Computed values

Task: estimate the r2SCAN+U result for Ca₃Co₂O₇ in Cc.
Answer: Pugh's ratio B/G 2.13, longitudinal sound velocity vL 7.11 km s⁻¹, transverse speed of sound 3.82 km s⁻¹, average speed of sound 4.27 km s⁻¹, Debye temperature TD 569 K and glass limit of κ_lat 1.6 W/m·K

Task: estimate the r2SCAN+U result for CaIrO3-type NaNiF₃.
Answer: Pugh's ratio B/G 2.16, longitudinal sound velocity vL 5.45 km s⁻¹, transverse speed of sound 2.92 km s⁻¹, average speed of sound 3.26 km s⁻¹, Debye temperature TD 436 K and glass limit of κ_lat 1.3 W/m·K

Task: estimate the r2SCAN+rVV10 result for BaBi₂Se₄ in Cmcm.
Answer: Pugh's ratio B/G 2.47, longitudinal sound velocity vL 3.43 km s⁻¹, transverse speed of sound 1.76 km s⁻¹, average speed of sound 1.97 km s⁻¹, Debye temperature TD 188 K and glass limit of κ_lat 0.40 W/m·K

Task: estimate the r2SCAN+rVV10 result for LaYSe₂ in R3̄m (remark: metallic, and in good metals electrons carry most of the heat).
Answer: Pugh's ratio B/G 2.23, longitudinal sound velocity vL 4.56 km s⁻¹, transverse speed of sound 2.42 km s⁻¹, average speed of sound 2.70 km s⁻¹, Debye temperature TD 272 K and glass limit of κ_lat 0.60 W/m·K

Task: estimate the DFT (r2SCAN) result for HfRuAl in Cmcm (remark: metallic, and in good metals electrons carry most of the heat).
Answer: Pugh's ratio B/G 2.26, longitudinal sound velocity vL 5.21 km s⁻¹, transverse speed of sound 2.75 km s⁻¹, average speed of sound 3.07 km s⁻¹, Debye temperature TD 357 K and glass limit of κ_lat 0.91 W/m·K

Q: What does DFT (r2SCAN) give for SmRu₂P₂ in I4/mmm (remark: metallic, and in good metals electrons carry most of the heat)?
A: The Pugh's ratio B/G is 1.51, the longitudinal sound velocity vL is 5.78 km s⁻¹, the transverse speed of sound is 3.43 km s⁻¹, the average speed of sound is 3.80 km s⁻¹, the Debye temperature TD is 449 K and the glass limit of κ_lat is 1.1 W/m·K.

Task: estimate the DFT (r2SCAN) result for NbRhGa in P6₃/mmc (remark: metallic, and in good metals electrons carry most of the heat).
Answer: Pugh's ratio B/G 2.84, longitudinal sound velocity vL 5.55 km s⁻¹, transverse speed of sound 2.72 km s⁻¹, average speed of sound 3.05 km s⁻¹, Debye temperature TD 368 K and glass limit of κ_lat 1.0 W/m·K

Q: What does DFT (r2SCAN) give for ThRh₂Si₂ in I4/mmm (remark: metallic, and in good metals electrons carry most of the heat)?
A: The Pugh's ratio B/G is 1.83, the longitudinal sound velocity vL is 5.64 km s⁻¹, the transverse speed of sound is 3.17 km s⁻¹, the average speed of sound is 3.53 km s⁻¹, the Debye temperature TD is 408 K and the glass limit of κ_lat is 1.0 W/m·K.

Q: What does DFT (r2SCAN) give for Sc₄SnGeN in Cmcm (remark: metallic, and in good metals electrons carry most of the heat)?
A: The Pugh's ratio B/G is 1.77, the longitudinal sound velocity vL is 5.97 km s⁻¹, the transverse speed of sound is 3.39 km s⁻¹, the average speed of sound is 3.76 km s⁻¹, the Debye temperature TD is 417 K and the glass limit of κ_lat is 0.98 W/m·K.

Task: estimate the r2SCAN+rVV10 result for La3GaBr3 in Pm-3m (remark: metallic, and in good metals electrons carry most of the heat).
Answer: Pugh's ratio B/G 1.84, longitudinal sound velocity vL 3.98 km s⁻¹, transverse speed of sound 2.23 km s⁻¹, average speed of sound 2.48 km s⁻¹, Debye temperature TD 232 K and glass limit of κ_lat 0.46 W/m·K

Q: What does DFT (r2SCAN) give for Ba₃Sr₃NbO₈ in R3̄m (remark: metallic, and in good metals electrons carry most of the heat)?
A: The Pugh's ratio B/G is 1.79, the longitudinal sound velocity vL is 5.09 km s⁻¹, the transverse speed of sound is 2.88 km s⁻¹, the average speed of sound is 3.20 km s⁻¹, the Debye temperature TD is 357 K and the glass limit of κ_lat is 0.85 W/m·K.

Task: estimate the DFT (r2SCAN) result for YPdP in Pnma (remark: metallic, and in good metals electrons carry most of the heat).
Answer: Pugh's ratio B/G 1.92, longitudinal sound velocity vL 5.46 km s⁻¹, transverse speed of sound 3.03 km s⁻¹, average speed of sound 3.37 km s⁻¹, Debye temperature TD 383 K and glass limit of κ_lat 0.93 W/m·K